DFT results

With r2SCAN + SOC, we obtain for orthorhombic Na4VO4(OH) (space group Pnma) a r2SCAN gap with the coupling of 4.39 eV.